Simulation summary

Formula	System	Method	Remark	Calculated mean energy of the second-lowest majority-spin impurity band in the gap (above the valence band edge) [eV]	Calculated bottom of the second-lowest majority-spin impurity band in the gap (above the valence band edge) [eV]	Calculated top of the second-lowest majority-spin impurity band in the gap (above the valence band edge) [eV]	Filling of the second-lowest majority-spin impurity band in the gap [%]	Share on Re of the second-lowest majority-spin impurity band in the gap [%]	Share on Re's neighbors of the second-lowest majority-spin impurity band in the gap [%]
heavily rhenium-doped ZnO (P63mc, 2.78% of the zinc replaced, 1.2×10²¹ dopant atoms/cm³)	neutral dopant array, unrelaxed cell (undoped r2SCAN lattice), site symmetry 1, SOC off	r2SCAN	not checked against measurements; another form is close in energy, and other methods may prefer it	0.92	0.60	0.99	100	35	21